ordered Ge0.875Si0.125 (R3m, No. 160), point defect As_Ge (site 3 of 7), sublattice concentration 1/28
functional: PET-OMAD-S (machine-learned potential)
energy of substitution: 0.39 eV

TiNbCN (P4/mmm, No. 123), point defect Ta_Nb, sublattice concentration 1/8
functional: GGA-PBEsol
energy of substitution: -0.11 eV

ordered Sn0.2Ge0.8 (Cm, No. 8), point defect As_Sn (site 2 of 2), sublattice concentration 1/6
functional: GGA-PBEsol
energy of substitution: 0.29 eV

Ti3HfCN3 (R3m), Bi substituting for Hf, 1 in 4
functional: r²SCAN
remark: doubtful
energy of substitution: 8.47 eV

IrSi (P213), Ni substituting for Ir, 1 in 16
functional: r²SCAN
remark: doubtful
energy of substitution: 0.25 eV

InGa2PAs2 (P3m1, No. 156), point defect Si_Ga (next to 1 As and 3 P), sublattice concentration 1/8
functional: PW91
remark: doubtful: it includes the strain energy of another functional's geometry
energy of substitution: 1.16 eV

ordered W0.5Mo0.5STe (P3m1, No. 156), point defect P_Te (next to 3 Mo), sublattice concentration 1/8
functional: PBE+D3(BJ)
energy of substitution: 0.26 eV

HfSnS2Se2 (P3m1), Sb substituting for S (next to 3 Hf), 1 in 8
functional: LDA
remark: doubtful: it includes the strain energy of another functional's geometry
energy of substitution: 3.01 eV